Simulation summary

Q: What does PBE0-D3(BJ)/SMD//B3LYP-D4 with 12 explicit outer waters give for the formation of neutral [Pb(C5H7O2)(OH)] from [Pb(C5H7O2)(H2O)3]⁺ in aqueous solution with release of H⁺ and 2 H2O (ligand, in any protonation state: acetylacetonate) (remark: the same calculation in ωB97M-V/SMD missed its lab check; the method's mean absolute error on like measurements is 2.2 log units)?
A: The acidity constant pK_a at 25 °C is 7.4.

Q: What does ωB97M-V//r2SCAN+rVV10 give for a neutral Ge atom on C's site in H-covered diamond (110) surface (periodic surface cell, 1.07 nm²) (remark: r2SCAN+rVV10 missed its lab check)?
A: The surface-layer segregation energy relative to the fifth atomic layer (negative if favorable) is -3.19 eV, the segregation energy from the fifth to the second atomic layer (negative if favorable) is -1.20 eV, the total-energy difference E3 − E5 for segregation from the fifth to the third atomic layer is -0.29 eV and the energy of the substituent in layer 4 relative to layer 5 (negative if favourable) is -0.06 eV.

Task: estimate the r2SCAN+rVV10 result for the band of the antisymmetric Hf-N stretch of N bonded to two C and Hf (mixed with the rock of CH3 bonded to C; one mode per cell) at the reacting site after the step Si-H* + Hf(NEtMe)4 → Si-Hf(NEtMe)3* + HNEtMe on Si(111) slab with a single H atom adsorbed on every top-layer atom (supercell cross-section 1.2 nm²) (remark: the product may have lower forms).
Answer: band position (harmonic approximation) 582 1/cm and harmonic wavenumber with deuterium substituted for hydrogen 507 1/cm

Task: estimate the PBEsol ΔSCF on r2SCAN+rVV10 geometries result for a surface Hf atom (bonded to 5 O, and to Cl of the adsorbate; 1.7 Å below the adsorbate-free surface's top heavy atom) beside reacted SiMe3Cl (split into C3H9Si (on O) and Cl (on Hf)) on bare a-HfO2 surface (0.84 nm⁻² coverage) (remark: its lab check passed, but had no case like this; one small patch, and a learned potential made the glass; other products may be lower; less sure for a transition metal in a compound).
Answer: Hf 4f7/2 core-level shift with respect to the substrate line 0.22 eV

Task: estimate the DFT-r2SCAN result for the F–Sc complex (F_N–Sc_Ga) in alpha-gallium mononitride (charge 0, atom: N with 3 Ga at 1.91 to 1.95 Å and 1 Sc at 2.09 Å, 2.1 Å from the defect).
Answer: net Bader charge on N in the ground state -1.64 e and change in N Bader charge relative to the perfect crystal -0.03 e

Task: estimate the DFT-r2SCAN result for (100) cleavage with In replacing Mo atoms at the fracture plane in cubic molybdenum (space group Im-3m) (2.52 In atoms/nm² (1 per 4 primitive surface cells), charge-neutral supercell, cleaved between atomic layers 1.58 Å apart) (remark: not checked against measurements; r2SCAN probably overstates the clean faces' magnetism).
Answer: change in unrelaxed cleavage energy per In atom with respect to the pristine crystal -2.82 eV, σ_max of the rigid traction–separation curve 37.2 GPa and relative change in maximum cleavage stress compared with the pristine crystal -13.2 %

Task: estimate the DD-PBE0 on r2SCAN geometries result for an extra Ni atom in amorphous Zr2Al2O7 (charge 0, mean over cells' lowest sites) (remark: not checked against measurements; a learned potential made the glass; charge or spin leaves the guest in some cells; an electronic state is unsure).
Answer: dissolution energy with respect to a free Ni atom -1.44 eV

Q: What does harmonic transition-state theory on optB88-vdW//rev-vdW-DF2 give for (CH3)2NNH2(ad) → CH3N(CH2)NH2(ad) + H(ad) on Cp/Ru(0001) (Cp precoverage 1.9 × 10¹⁴ cm⁻²) (cell cross-section 1.59 nm^2) (remark: the same calculation in rev-vdW-DF2 missed its lab check on clean surfaces' barriers; may be too fast, as any rise to the separated fragments isn't counted)?
A: The log10 of the forward rate coefficient in s⁻¹ at 200 °C is 5.8, the log10 of the forward rate coefficient in s⁻¹ at 300 °C is 7.0 and the log10 of the forward rate coefficient in s⁻¹ at 400 °C is 7.8.

Q: What does r2SCAN on r2SCAN+rVV10 geometries give for a C atom (in C10H15Sr; bonded to 3 C and Sr; one of 5 alike) of reacted Sr(C5Me5)2 (split into C10H15Sr (on O) and C10H16 (with H from the slab, with no bond to the surface)) on OH-terminated α-cristobalite SiO2(101) bearing 4.9 single Si–OH groups per square nanometer (0.61 nm⁻² coverage) (remark: other products may be lower)?
A: The net Bader charge of the carbon atom in the ground state is -0.11 e, the C Bader charge (core-hole state, incl. hole charge) is -1.24 e, the Bader electrons gained by the adsorbate upon core-hole creation (overestimates the charge transfer) is 0.07 and the range of initial-state C 1s core-level shifts among like atoms (max − min) is 0.08 eV.

Task: estimate the rev-vdW-DF2 result for an ordered monolayer of the carboxylic acid C12H22O2 (R-COOH → RCOO* + H*, R = undec-10-enyl, H* on a surface anion) on uncoated rutile-phase TiO2(110) (5.23 molecules/nm², 2 per cell) (remark: sensitive to the slab's thickness; not every molecule is bonded to the surface; protons moved, so the layer isn't quite the equation's product).
Answer: number of gauche dihedrals in the tail chains 0 per cell, mean molecule–substrate bond count 1 per molecule and average distance from the adsorbate's O to the surface Ti atoms it is bonded to 2.06 Å

Task: estimate the r2SCAN+rVV10 result for a shorted capacitor of polar (Pca21) Hf0.5Zr0.5O2 (001) between Ti-ended TiN(111) electrodes (8 cation planes thick, ordered alloy, at +1% biaxial strain, rock-salt TiN strained to fit the film, abrupt single-domain model, polarization counted from cubic fluorite, at the interface that the polarization points away from) (remark: not checked against measurements).
Answer: density of atomic contacts across the interface between film-side O and electrode-side Ti 22.3 per nm², length of the shortest contact between oxygen in the film and titanium in the electrode 2.08 Å, mean contact distance between the film's oxygen and the electrode's titanium atoms 2.16 Å, density of atomic contacts across the interface between film-side Zr and electrode-side Ti 12.4 per nm², length of the shortest contact between zirconium in the film and titanium in the electrode 2.89 Å and mean contact distance between the film's zirconium and the electrode's titanium atoms 3.39 Å

Task: estimate the DFT-r2SCAN result for the N–vacancy complex (N_O–V_O) in bixbyite diindium trioxide (space group Ia-3) (overall spin moment 1 μB when the defect charge is +2, 0 μB when it is +1, metastable arrangement when it is +1) (remark: one charge is never the lowest (negative U); such barriers missed their lab check, and real ones can be far lower).
Answer: classical barrier for electron capture at charge state +2 (configuration-coordinate diagram) 0.02 eV and Eb (Marcus), electron capture, q = +2 0.03 eV